SiCl<sub>3</sub>I(ads) on HfSi(210) (Si-term., b < c < a) was studied in detailed balance with unit sticking on optB88-vdW//rev-vdW-DF2 (remark: the same calculation in rev-vdW-DF2 missed its lab check on binding energies; an adsorbate has partly split), where its log10 of the desorption rate constant in s⁻¹ at 200 °C equals -6.6, its log10 of the desorption rate constant in s⁻¹ at 300 °C equals -2.6 and its log10 of the desorption rate constant in s⁻¹ at 400 °C equals 0.2.

A Mg–vacancy defect pair (Mg<sub>Hf</sub>–V<sub>O</sub>) in baddeleyite-type hafnium dioxide (charge -1, spin 1/2, on the O site with 3 Hf at a mean 2.08 Å, about C1 symmetry, nucleus: O with 2 Hf at 1.99 to 2.01 Å and 1 Mg at 2.11 Å, 3.63 Å from the atom with the most spin) was studied in r2SCAN on HSE06 geometries (remark: in a test radical the isotropic part was over 25% off the all-electron value), where its ¹⁷O Fermi contact term equals -13.9 MHz and its axial component of the ¹⁷O hyperfine tensor, (A∥ − A<sub>iso</sub>)/2 equals -2.48 MHz.

Within rev-vdW-DF2, HfI3 (P63/mcm) (remark: not checked against measurements; has imaginary modes) is found to have a harmonic-phonon reaction free energy for formation from solid Hf and I2 gas (200 °C, 1 bar) of -0.864 eV atom⁻¹, a harmonic-phonon reaction free energy for formation from solid Hf and I2 gas (300 °C, 1 bar) of -0.806 eV atom⁻¹ and a harmonic-phonon reaction free energy for formation from solid Hf and I2 gas (400 °C, 1 bar) of -0.748 eV atom⁻¹.

Interstitial Mn in diamond cubic Si (Fd-3m) (in its lowest form at each charge) was studied in DFT (r2SCAN), where its V<sub>rel</sub> (q = +2, E<sub>F</sub> = VBM) equals 9.0 Å^3, its V<sub>rel</sub> (q = +2, E<sub>F</sub> = CBM) equals 3.3 Å^3, its sensitivity of the defect formation energy to biaxial tensile strain in the (001) plane, charge state +2, electron chemical potential at the VBM equals -69 meV/% and its strain sensitivity of the charged-state formation energy at the VBM, q = +2, uniaxial tensile stress along [110], signed per unit tensile strain equals -32 meV/%.

A surface Al atom (bonded to 3 N, and to Cl of the adsorbate; level with the adsorbate-free surface's top heavy atom; Al-N 1.79 to 1.92 Å, Al-adsorbate Cl 2.51 Å) beside reacted AlCl3 (split into AlCl2 (on Al and N) and Cl (on Al)) on pristine AlN (10-10) facet (at a coverage of 1.08/nm²) was studied in HSE06 ΔSCF on r2SCAN+rVV10 geometries (remark: its lab check passed, but had no case like this; its calibration, in a metal, may not carry over; other products may be lower), where its Al 2p3/2 core ionization energy (relative to the vacuum level of the surface with no adsorbate, calibrated using one experimental peak) equals 78.19 eV.

An In atom (bonded to 5 O; 3.97 Å from the defect) at an O vacancy (charge +2; the missing O was bonded to 2 In, 1 Ga and 1 Zn; nearest metals Ga at 2.1 Å, In at 2.3 Å, Zn at 2.5 Å, In at 2.7 Å and Ga at 3.6 Å) in amorphous phase of In-Ga-Zn-O with 1:3:2 cation stoichiometry was studied in DFT (r2SCAN) (remark: such values missed their lab check, which had only other elements; a learned potential made the glass; includes a lasting rearrangement of the glass), where its QCC C_Q for In-115 equals -153 MHz and its electric field gradient asymmetry parameter equals 0.46.

Within DFT (LDA), rutile TiO2 with 1 Zn for Ti and 2 F for O in 8 formula units (lowest arrangement found, stress-free, space group C2/m) (remark: not checked against measurements) is found to have a computed energy gap of 2.14 eV.

Within HSE06 ΔSCF on r2SCAN+rVV10 geometries, a surface Ga atom (bonded to 3 O, and to C of the adsorbate; 0.8 Å below the adsorbate-free surface's top heavy atom) beside the adsorbed product of the step AlMe2* → AlMe* + Me* (earlier: AlMe3 monomer dissociates at its bond to Me) on InGaZnO<sub>4</sub> (amorphous, bare surface) (at a coverage of 0.86/nm²) (remark: its lab check passed, but had no case like this; one small patch, and a learned potential made the glass; the product may have lower forms) is found to have a gallium 2p3/2 core-electron binding energy shift (ΔCEBE) from the same level in the substrate of -0.02 eV.

Within harmonic transition-state theory on r2SCAN+rVV10//rev-vdW-DF2, the reaction Mo(C6H6)* + O* → Mo(cyclo[CCHCHCHCHCH])* + OH* on Mo(111) (remark: the same calculation in rev-vdW-DF2 missed its lab check on barriers) is found to have a log₁₀(k<sub>1</sub>/s⁻¹), forward step, per site with θ = 1 for each adsorbed reactant, T = 200 °C of 0.8, a log₁₀(k<sub>1</sub>/s⁻¹), forward step, per site with θ = 1 for each adsorbed reactant, T = 300 °C of 2.8, a log₁₀(k<sub>1</sub>/s⁻¹), forward step, per site with θ = 1 for each adsorbed reactant, T = 400 °C of 4.2 and a log10 of the backward rate constant in site⁻¹ s⁻¹ at 300 °C and unit coverages of 6.0.

Within DFT (r2SCAN), ZnO (P63mc) with Nb on 2.08% of the Zn sites (8.8×10²⁰ cm⁻³) (periodic array of neutral dopants, at the undoped r2SCAN lattice, site symmetry m, no spin-orbit coupling) (remark: not checked against measurements; another form is close in energy, and other methods may prefer it) is found to have a mean energy of the lowest minority-spin Nb d level in the conduction band (above the valence band edge) of 3.39 eV, a bottom of the lowest minority-spin Nb d level in the conduction band (above the valence band edge) of 3.38 eV, a top of the lowest minority-spin Nb d level in the conduction band (above the valence band edge) of 3.39 eV, a filling of the lowest minority-spin Nb d level in the conduction band of 0.0 % and a share on Nb of the lowest minority-spin Nb d level in the conduction band of 77 %.

wurtzite AlN in which Be replaces 4.17% of the cations and O replaces 4.17% of the anions (0 GPa, one Al<sub>46</sub>Be<sub>2</sub>N<sub>46</sub>O<sub>2</sub> quasirandom supercell, lowest of the unconstrained ferroelectric switching paths found, 48 formula units) was studied in HSE06 on r2SCAN+rVV10 geometries, where its computed energy gap (at the transition state) equals 5.08 eV.

the aqueous equilibrium [NbO(OH)3(H2O)2] + NH2OH ⇌ [NbO(NH2OH)(OH)3(H2O)] + H2O (ligand, in any protonation state: hydroxylamine) was studied in ωB97M-V/SMD//B3LYP-D4 with 12 explicit outer waters (remark: not checked against measurements, and ωB97M-V/SMD's mean absolute error on binding constants is 1.8 log units), where its log K value for the reaction at 25 °C equals 4.3 and its standard Gibbs free energy of reaction at 25 °C equals -24.6 kJ/mol.

A surface Si atom (bonded to 3 N, and to O of the adsorbate; 0.2 Å below the adsorbate-free surface's top heavy atom; one of 2 alike) beside reacted acetylacetone (enol) (split into C5H7O2 (on N and Si) and H (on N)) on bare β-Si3N4(0001) (coverage 0.67 per nm²) was studied in r2SCAN+rVV10 (remark: the surface is metastable, as it has a lower form; other products may be lower), where its shortest Si–N bond equals 1.69 Å, its max. Si-N bond distance equals 1.80 Å and its Si(surface)-O(adsorbate) bond distance equals 1.62 Å.

polar orthorhombic HfO<sub>2</sub> (space group 29) with cation-site La at 12.5% and compensating O vacancies on 3.12% of the O sublattice ((111) thin film under 0% epitaxial strain, equal biaxial, one Hf<sub>28</sub>La<sub>4</sub>O<sub>62</sub> SQS supercell, single-domain, Cartesian 1 along the longest lattice vector of the polar cell, 3 along +P with fluorite as the zero of polarization) was studied in DFT (LDA) (remark: not checked against measurements; the polar phase is strongly distorted), where its stiffness tensor element c<sub>44</sub> equals 74 GPa, its stiffness tensor element c<sub>55</sub> equals 67 GPa and its stiffness tensor element c<sub>66</sub> equals 90 GPa.

electron-impact cracking of GeOBr gas to GeO⁺ + Br + 2e⁻ was studied in PBE0-D3(BJ)//ωB97X-D3(BJ) (remark: not checked against measurements), where its thermodynamic threshold energy at 0 K equals 11.82 eV.

the gas-phase dissociative electron attachment e⁻ + SbOF3 → SbOF2 + F⁻ was studied in CCSD(T)//ωB97X-D3(BJ) (remark: not checked against measurements), where its thermodynamic threshold energy at 0 K equals 0.66 eV.